NbWTi2O8 (Cm), neutral tungsten-on-titanium antisite defect (site 1 of 2), simulation box of 36 atoms / r²SCAN / density of states N(E) averaged over approximately E_F ± 0.4 eV: 0.250 states/eV per atom
Ti6SeS5 (P-6m2) / GGA-PBE (remark: doubtful: the average over energy may be far from the value at the Fermi level itself, and can even change the other way) / density of states N(E) averaged over approximately E_F ± 0.4 eV: 0.632 states/eV per atom